wurtzite aluminum nitride (P63mc), defect pair of a carbon substitutional on nitrogen and a sulfur substitutional on nitrogen, charge +1, spin 1/2, about Cs symmetry, nucleus: Al with 3 N at 1.85 to 1.86 Å and 1 S at 2.21 Å, 3.15 Å from the atom with the most spin
functional: r2SCAN on HSE06 geometries
²⁷Al CQ: 11.9 MHz
Voronoi spin population of the atom: 0.001 electrons

alpha-alumina, rhenium substitutional on aluminum, charge +2, spin 1, about C1 symmetry, nucleus: Al with 6 O at 1.84 to 1.96 Å, 3.33 Å from the atom with the most spin, the higher in axial coupling's size of 2 such
functional: HSE06
²⁷Al CQ: -1.93 MHz
η_EFG: 0.31
Voronoi spin population of the atom: 0.006 electrons
local s-channel spin population (PAW-sphere projection): 0.002 electrons
local p-channel spin population (PAW-sphere projection): 0.003 electrons
d-projected spin magnetization within the atom's PAW sphere: 0.002 electrons